DFT results

At the r2SCAN+rVV10 level, a surface Si atom (bonded to 3 N, and to O of the adsorbate; 0.2 Å below the adsorbate-free surface's top heavy atom) beside reacted acetic acid (split into C2H3O (on N and Si) and OH (on Si)) on beta-Si3N4 (0001) (clean surface) (adsorbate coverage of 0.67 per nm²) (remark: the surface is metastable, as it has a lower form; other products may be lower) shows a shortest bond length Si-N of 1.72 Å, a longest bond length Si-N of 1.81 Å and a bond length Si-O (to the adsorbate) of 1.60 Å.
According to r2SCAN+rVV10, a Si atom (bonded to 2 N and 2 C) of intact adsorbed SiMe2(NMe2)2 on bare m-HfO2(-111) surface (adsorbate coverage of 0.76 per nm²) (remark: at best metastable, as a reacted form is lower) has a shortest bond length Si-N of 1.80 Å, a longest bond length Si-N of 1.82 Å, a shortest bond length Si-C of 1.85 Å, a longest bond length Si-C of 1.88 Å and a height above the adsorbate-free surface's top heavy atom of 2.3 Å.